Compound & Space group & Method & r2SCAN phonon thermal conductivity in the a direction at 300 K from Boltzmann transport theory [W/(m·K)] & Lattice thermal conductivity along the b axis at 300 K (BTE, r2SCAN) [W/(m·K)] & c-axis lattice thermal conductivity at 300 K from the Boltzmann transport equation with r2SCAN [W/(m·K)] & Phonon MFP at 50% of cumulative κ$_L$ at 300 K from the Boltzmann transport equation with r2SCAN [nm] & κ$_L$ (avg., isotopically pure, 300 K, r2SCAN-BTE) [W/(m·K)] & Proportion of heat-carrying phonon scattering due to four-phonon interactions in an r2SCAN BTE calculation at 300 K [%] \\
\hline
indium monoxide & I4/mmm, no. 139 & DFT (r2SCAN) & 25.13 & 25.13 & 20.35 & 120.0 & 23.56 & 6.2 \\
CdCu$_2$GeS$_2$Te$_2$ & C2, no. 5 & r²SCAN+rVV10 & 3.95 & 4.15 & 4.16 & 135.1 & 4.04 & 13.4 \\
O$_4$Sn$_2$Ti & P4$_2$/mbc, no. 135 & DFT (r2SCAN) & 2.14 & 2.14 & 5.74 & 24.7 & 3.38 & 13.1 \\
MgGeAs2 & I-42d & DFT (r2SCAN) & 15.24 & 15.24 & 17.08 & 169.4 & 16.21 & 10.0 \\